1. chalcopyrite CuInS2 (I-42d), (110) surface, 9.9 Å film: r²SCAN CBM depth below vacuum 4.40 eV; vs measured: CuInS2 (chalcopyrite, I-42d): electron affinity = 4.04 eV
2. barium germanate (BaGeO₃) (No. 19), (001) surface plane, 19.3 Å slab: LDA CBM depth below vacuum 2.17 eV
3. Sn₂GeSeTe₂(010) surface (No. 11), 4.3 Å slab: GGA-PBE CBM depth below vacuum 3.82 eV
4. Zn₃Mg₂S₃Se₂(112̄0) surface (No. 160), 3.9 Å slab: GGA-PBEsol CBM depth below vacuum 3.37 eV
5. CdI2-type germanium diiodide, 2D sheet, 1 ML: rev-vdW-DF2 CBM depth below vacuum 3.92 eV
6. PbSnGe₆S₃Se₅, 2D sheet: r²SCAN (remark: doubtful: it relaxed to a cell whose proportions differ from the given one's by over 8%) CBM depth below vacuum 3.57 eV
7. ordered Hf₀.₅Zr₀.₅S₂ (No. 12), 2D sheet, 1 ML: HSE CBM depth below vacuum 5.02 eV
8. Te₂GeO₆(010) surface (No. 14), 6.9 Å slab: PBE+D3 CBM depth below vacuum 3.74 eV
9. Ta2O5 (Cmmm), (010) surface, 19.7 Å film: optB88-vdW CBM depth below vacuum 4.90 eV; vs measured: Ta2O5 (phase not stated): electron affinity = 3.3 eV
10. WSeTe (No. 164), 2D sheet, 1 ML: LDA (remark: doubtful) CBM depth below vacuum 4.15 eV
11. α-NaFeO2-type HfSrN₂(112̄0) surface, 9.9 Å slab: LDA CBM depth below vacuum 2.19 eV
12. MgTe, (110) film, about 12 Å thick, with S for the outermost Te: GGA-PBEsol CBM depth below vacuum 3.79 eV
13. tetragonal lead(II) oxide, 2D sheet, 1 ML: r2SCAN+rVV10 CBM depth below vacuum 1.78 eV
14. In₃P₂Sb(010) surface (No. 44), 19.4 Å slab: AM05 CBM depth below vacuum 3.98 eV
15. Si2N2O (Cmc21), (110) surface, 4.7 Å film: r²SCAN CBM depth below vacuum 3.05 eV
16. calcium fluoride (CaF₂), (010)-oriented slab, approximately 7 Å thick: GGA-PBE CBM depth below vacuum 1.22 eV